Computed values

PET-OMat-S (machine-learned potential) predicts that Mo3W5N8 (P-3m1) (remark: doubtful: the cells may differ in a second way, such as a distortion that only some of them made, so their differences needn't come from the stated change) has an incompressibility of 355 GPa.

PET-OMat-S (machine-learned potential) predicts that tetragonal RhMoAl₂ (P4/mmm, #123) has an incompressibility of 170 GPa.

PET-MAD-S 1.6 (machine-learned potential) gives rhombohedral In₄GaN₃As₂ (R3m, #160) an incompressibility of 89 GPa.

PET-MAD-S 1.6 (machine-learned potential) gives tetragonal LuIn₂Al (P4/mmm, #123) an incompressibility of 65 GPa.

LDA gives hexagonal Sn₃P₄ (P6₃/m, #176) an incompressibility of 44 GPa.

LDA gives orthorhombic HgPb₃STe₃ (Pmm2, #25) an incompressibility of 41 GPa.

PET-OMat-S (machine-learned potential) predicts that monoclinic Co₂PtRuSi₄ (Pm, #6) has an incompressibility of 188 GPa.

GGA-PBE gives tetragonal ordered PtGe₀.₅Si₀.₅ (P4/mmm, #123) an incompressibility of 163 GPa.

When CdTe (Fm-3m) is measured, the bulk modulus is 68.7 GPa (6-coordinate, high-pressure phase). r²SCAN predicts that rocksalt CdTe (Fm3̄m, #225) has an incompressibility of 54 GPa.

PET-OMAD-S (machine-learned potential) gives tetragonal InAl₂ (I4/mmm, #139) an incompressibility of 57 GPa.

PET-OMat-S (machine-learned potential) gives tetragonal ThBi₂ (P4/nmm, #129) an incompressibility of 62 GPa.

PBE+D3(BJ) predicts that trigonal In₄Te₂SeS (P3m1, #156) has an incompressibility of 27 GPa.

LDA predicts that tetragonal ordered Cd₀.₅Zn₀.₅Te (P4̄m2, #115) has an incompressibility of 51 GPa.

PET-OMat-S (machine-learned potential) gives trigonal Sc₂AlN₃ (P3̄m1, #164) an incompressibility of 208 GPa.

GGA-PBEsol gives cubic BaSrHfTiO₆ (F4̄3m, #216) an incompressibility of 178 GPa.

GGA-PBEsol predicts that orthorhombic ThCoSn₄ (Cmcm, #63) (remark: doubtful: it relaxed to a cell whose proportions differ from the given one's by over 8%) has an incompressibility of 89 GPa.

rVV10 gives TiGaCl6 (R3) an incompressibility of 21 GPa.

PET-OMat-S (machine-learned potential) gives tetragonal ordered Cd₀.₅Zn₀.₅F₂ (I4₁/a, #88) an incompressibility of 74 GPa.

GGA-PBEsol predicts that trigonal CSi₅ (P3m1, #156) has an incompressibility of 101 GPa.

GGA-PBE predicts that WNbCN (P4/mmm) (on the lattice of TiNbCN) has an incompressibility of 355 GPa.

As measured, Bi (R-3m) has a bulk modulus of 31.5 GPa (300 K). r²SCAN gives Bi (Im-3m) an incompressibility of 57 GPa.

PET-MAD-S 1.6 (machine-learned potential) predicts that rhombohedral ZrNb₄C₂N₃ (R3̄m, #166) has an incompressibility of 252 GPa.

PET-OMat-S (machine-learned potential) predicts that hexagonal ordered Si₀.₅Ge₀.₅ (P6₃/mmc, #194) has an incompressibility of 59 GPa.

r²SCAN predicts that cubic YGa₃ (Pm3̄m, #221) (lattice parameters set to YAl₃ values) has an incompressibility of 74 GPa.

SevenNet-l3i5 (machine-learned potential) gives tetragonal Ba₃TaTi₂O₉ (P4/mmm, #123) an incompressibility of 138 GPa.

PBE+D3(BJ) predicts that BaLiTeF (P4/nmm) has an incompressibility of 42 GPa.

Measurements on S (orthorhombic, Fddd) find a bulk modulus of 7.61 GPa. PET-OMat-S (machine-learned potential) predicts that cubic S (Pm3̄m, #221) has an incompressibility of 90 GPa.

GGA-PBEsol gives cubic BaSrNb₂O₆ (Fm3̄m, #225) an incompressibility of 188 GPa.

MACE-MPA-0 (machine-learned potential) predicts that MgInAlO4 (Imma) has an incompressibility of 157 GPa.

MACE-MPA-0 (machine-learned potential) gives orthorhombic HfNb₃Ge₄ (Pmmn, #59) an incompressibility of 159 GPa.

When Na (Im-3m) is measured, the bulk modulus is 6.8 GPa (300 K). GGA-PBE gives body-centered cubic Na an incompressibility of 8 GPa.

PET-OMat-S (machine-learned potential) gives monoclinic CdHg₅Se₆ (Pm, #6) an incompressibility of 41 GPa.